Computed values

α-cristobalite SiO2(101) with 4.9 single silanols per nm², reaction O-In(NMe2)2* + H2O → O-In(NMe2)(OH)* + HNMe2 (co-reactant's ligand exchange; following O-H* + In(NMe2)3 → O-In(NMe2)2* + HNMe2; the grafted In is bonded to one O and one OH of the surface), 1.63 nm² cell | HSE06-D3(BJ)//r2SCAN+rVV10 (remark: the starting surface has a lower form) | lowest unoccupied level of the slab (after the step, with any gaseous product gone, relative to vacuum) -1.96 eV
hydrogen-passivated Si₀.₅Ge₀.₅(100)-2×1 surface with a single H bonded to every dimer atom, etch step (*Ge)(*Si)GeF2 + HF(g) + H2O(g) → (*Ge)GeF3 + *SiH + H2O(g) (HF breaking the Ge-Si back bond, with H2O as the proton's relay; once the site has reacted with 1 HF), Ge with initial-state bonds to F at 1.75 and 1.77 Å, to Si at 2.39 Å and to Ge at 2.43 Å, 2.39 Å bond cleaving, in a 1.22 nm² cell | HSE06-D3(BJ)//r2SCAN+rVV10 (remark: its k-points omit Γ, so the gap may be too wide; one random arrangement of the alloy) | lowest unoccupied level of the slab (after the step, with any gaseous product gone, relative to vacuum) -3.68 eV
H-covered Si(001)-2×1, reaction CH3(g) + H* → CH4(g) (abstraction by a radical) at a surface Si atom, 2.36 nm² cell | HSE06-D3(BJ)//r2SCAN+rVV10 (remark: its k-points omit Γ, so the gap may be too wide) | lowest unoccupied level of the slab (after the step, with any gaseous product gone, relative to vacuum) -3.76 eV
hydroxylated α-Al₂O₃(0001) with 15.3 bridging OH per nm², reaction O-H* + InCp → O-In* + CpH (first ligand exchange), 1.37 nm² supercell | HSE06-D3(BJ)//r2SCAN+rVV10 | lowest unoccupied level of the slab (after the step, with any gaseous product gone, relative to vacuum) -1.08 eV
Ge(111), with one H on each top Ge atom, etch step (*Ge)GeH2F + HCl(g) → *GeH + GeH2ClF(g) (HCl breaking the last Ge-Ge back bond), 1.25 nm² cell | HSE06-D3(BJ)//r2SCAN+rVV10 (remark: its k-points omit Γ, so the gap may be too wide) | lowest unoccupied level of the slab (after the step, with any gaseous product gone, relative to vacuum) -3.06 eV
β-Si₃N₄(0001) with a mixed termination of 6.0 OH nm⁻² and 6.0 NH nm⁻², etch step (*N)Si(OH)3 + H2O(g) + H2O(g) → *NH + H2O(g) + Si(OH)4(g) (H2O breaking the last Si-N back bond, with a second H2O as the proton's relay; once the site has reacted with 2 H2O), 1.50 nm² surface cell | HSE06-D3(BJ)//r2SCAN+rVV10 (remark: one edge is a state of the slab's back; the reference surface relaxed to a lower form; the surface is metastable, as it has a lower form) | lowest unoccupied level of the slab (after the step, with any gaseous product gone, relative to vacuum) -2.05 eV
hydroxylated m-HfO₂(-111) with 2.3 terminal and 2.3 bridging OH per nm², reaction O-H* + NbF5 → O-NbF4* + HF (first ligand exchange), 1.31 nm² supercell | HSE06-D3(BJ)//r2SCAN+rVV10 | lowest unoccupied level of the slab (after the step, with any gaseous product gone, relative to vacuum) -3.34 eV
hydroxylated wurtzite ZnO(10-10), with 3.0 terminal OH, 3.0 bridging OH and 3.0 H2O per nm², etch step *Zn + *OH + HF(g) + H2O(g) → *Zn-F + H2O(g) + H2O(g) (HF turning OH into H2O, with H2O as the proton's relay), 1.34 nm² surface cell | HSE06-D3(BJ)//r2SCAN+rVV10 | lowest unoccupied level of the slab (after the step, with any gaseous product gone, relative to vacuum) -3.97 eV
bare In0.5Ga0.5As(110), etch step *Ga + *AsH2 + HBr(g) → *Ga-Br + AsH3(g) (HBr turning AsH2 into AsH3, with its Br going to Ga; once the site has reacted with 2 HBr), 1.46 nm² cell | HSE06-D3(BJ)//r2SCAN+rVV10 (remark: its k-points omit Γ, so the gap may be too wide; the alloy is an ordered stand-in) | lowest unoccupied level of the slab (after the step, with any gaseous product gone, relative to vacuum) -4.32 eV